First-principles data

[optB88-vdW//rev-vdW-DF2] MeCp adsorbed on Ir(100) (remark: the same calculation in rev-vdW-DF2 missed its lab check): energy of formation from CH4(g) and H2(g) = 3.42 eV